First-principles data

Calculations on an interstitial H atom near the interface of a SiO2 layer on Si(110) (1.5 Å into the Si from interface 1, bonded to 2 Si at charge +1, bonded to 1 Si at charge -1) with HSE06 (remark: one site in one model; one charge is only metastable; this method missed its lab check) yield a thermodynamic transition level ε(+1/0) relative to the Si valence band maximum of 1.30 eV, an E_CBM(Si) − ε(+1/0) of -0.17 eV, a trap energy E_T − E_V for the +1/0 transition, with respect to the a-SiO2 valence band of 4.83 eV and a CTL (+1/0) depth below the a-SiO2 CBM of 2.64 eV.